Calculated properties

formula	space group	system	functional	remark	result
NiMg2Na2H6(101) slab	Pnma, No. 62	top layer Na, then NaH2, from the bulk band edges	HSE06 hybrid DFT	-	E_vac − E_VBM 3.36 eV
ordered Sn0.5Ge0.5Te(010) slab	Pm, No. 6	top layer half a layer of GeTe, then SnTe, from the bulk band edges	r²SCAN+rVV10	-	CBM depth below vacuum 4.19 eV
Sr2VO9As2(10-1) slab	Cc, No. 9	top layer O, then O and O and, on the other side, top layer 2 O, then 2 O and Sr2VOAs2	r²SCAN+U	-	average surface energy 0.62 J/m^2; depth of empty surface states below the conduction band minimum 0.66 eV; mean surface stress (fxx + fyy)/2 (tension positive) 1.3 N/m
Cu2CdSnTe3Se	I-42m, No. 121	randomly mixed alloy	r²SCAN+rVV10	-	average nearest-neighbor distance d(Cu–Te) 2.57 Å; average nearest-neighbor distance d(Cu–Se) 2.43 Å; average nearest-neighbor distance d(Cd–Te) 2.82 Å; average nearest-neighbor distance d(Cd–Se) 2.67 Å; average nearest-neighbor distance d(Sn–Te) 2.78 Å; average nearest-neighbor distance d(Sn–Se) 2.61 Å
HfP2S6	Fdd2, No. 43	missing P atom, at the defect's most favorable μ limit	r²SCAN+rVV10 with HSE06 band edges	-	ΔEf(q = +3) with the Fermi energy at the VBM 1.76 eV; ΔEf(q = +2) with the Fermi energy at the VBM 1.69 eV; ΔEf(q = +1) with the Fermi energy at the VBM 0.80 eV; ΔEf(q = 0) with the Fermi energy at the VBM 2.18 eV; ΔEf(q = -1) with the Fermi energy at the VBM 3.89 eV
MgZn2O3	Cc	(13-3) surface, ending in MgZn2O3 over MgZn2O3	r2SCAN meta-GGA	-	average surface energy 1.28 J/m^2; mean surface stress (fxx + fyy)/2 (tension positive) -0.8 N/m
Sn2Cr(010) slab	Fddd, No. 70	top layer Sn, then Cr2Sn2	r2SCAN meta-GGA	-	magnetization integrated within the sphere around each topmost Cr atom 3.62 Bohr magnetons
schafarzikite-type zinc antimonite	-	hole trapped by its own lattice distortion	r2SCAN meta-GGA	-	E_trap 0.32 eV; trap level above the valence band edge 1.03 eV; energy cost of the lattice distortion 0.71 eV; hopping barrier 0.08 eV
6H-CoBa3Sb2O9(0001) slab	-	top layer half a layer of Co, then BaO3, from the bulk band edges	r²SCAN+U	-	E_vac − E_VBM 4.89 eV
InSc2O	Cmcm, No. 63	interstitial O (O_{i}) diffusion, path: the easiest that leads in all three directions	r²SCAN on a learned potential's paths	-	migration barrier Em for 3D percolation 2.27 eV
α-alumina	-	N-for-O substitution	r²SCAN with HSE06 band edges	further charges may be stable	zero-phonon line for electron capture in charge state 0 4.94 eV; relaxation energy E_rel (electron capture, initial charge 0) 1.38 eV; average phonon energy for electron capture in charge state 0 82 meV; lower bound on the HR factor for electron capture at charge 0 16.8; classical barrier for nonradiative electron capture in the 0 charge state 2.30 eV; vertical emission energy for radiative electron capture by the 0 state 3.56 eV
Cr2(CN2)3	R-3c	(01-12) surface, ending in N over C	r2SCAN meta-GGA	-	magnetization integrated within the sphere around each topmost Cr atom 2.44 Bohr magnetons
BaGeSi3O9	P-6c2	Al on Ge's site	r²SCAN with HSE06 band edges	further charges may be stable	emission linewidth at 300 K for electron capture by the 0 charge state 0.80 eV
Bi6TeO12	R-3, No. 148	Te self-interstitial	HSE06 hybrid DFT	-	(+6/+4) defect level above the top of the valence band 1.48 eV; (+6/+4) defect level below the bottom of the conduction band 2.05 eV; (+4/+2) defect level above the top of the valence band 1.61 eV; (+4/+2) defect level below the bottom of the conduction band 1.92 eV
ordered HfCoIrGa0.5Al0.5(001) slab	P-4m2, No. 115	top layer half a layer of CoIr, then HfAl	r2SCAN meta-GGA	-	work function φ 4.18 eV
ZrCu2Te3	C2/m, No. 12	missing Zr atom	r²SCAN+rVV10 with HSE06 band edges	-	(0/-1) defect level above the top of the valence band 0.04 eV; (0/-1) defect level below the bottom of the conduction band 0.26 eV; (-1/-2) defect level above the top of the valence band 0.08 eV; (-1/-2) defect level below the bottom of the conduction band 0.22 eV